{"compound": "amorphous InGaZnO4 with a surface OH density of 6.9 nm⁻²", "system": "surface Ga atom (bonded to 3 O, and to C of the adsorbate; 1.0 Å below the adsorbate-free surface's top heavy atom) beside reacted GaMe3 (split into C2H6Ga (on O) and CH3 (on Ga)), coverage 0.86 per nm²", "method": "PBEsol ΔSCF on r²SCAN+rVV10 geometries", "remark": "its lab check passed, but had no case like this; one small patch, and a learned potential made the glass; the surface is metastable, as it has a lower form; other products may be lower", "Ga 2p3/2 binding energy shift relative to the substrate peak [eV]": 0.07}